Computed values

substitutional Mg at the In site with added H near the interface between amorphous Al<sub>2</sub>O<sub>3</sub> and bixbyite In<sub>2</sub>O<sub>3</sub>(001), 3.8 Å into the bixbyite In2O3 from interface 1 by HISS (remark: one site in one model; the passivant doesn't stay bonded at the defect; the same calculation in HSE06 missed its lab check) -> ε(+2/0) relative to the valence band maximum of bixbyite In<sub>2</sub>O<sub>3</sub> 1.13 eV